First-principles data

4H-SiC [P6_3mc, hexagonal], Ni substituting for Si (Ni_Si), lattice site of multiplicity 2 and Wyckoff letter b, bonded to 4 C, bond lengths averaging 1.89 Å | hybrid DFT (HSE06) (remark: this method missed its lab check on levels) | emission bandwidth at 300 K for hole capture by a center of charge -2 0.40 eV
orthorhombic hafnium zirconium oxide (HfZrO4) [Cmmm, orthorhombic], Ti substituting for Zr (Ti_Zr) | hybrid DFT (HSE06) (remark: this method missed its lab check on levels) | emission bandwidth at 300 K for hole capture by a center of charge -1 0.75 eV
h-BN, P substituting for B (P_B) | hybrid DFT (HSE06) | emission FWHM at 300 K for electron capture in charge state +1 0.77 eV
wurtzite AlN, Re substituting for Al (Re_Al) | DD-RSH-CAM | emission FWHM at 300 K for electron capture in charge state +2 0.64 eV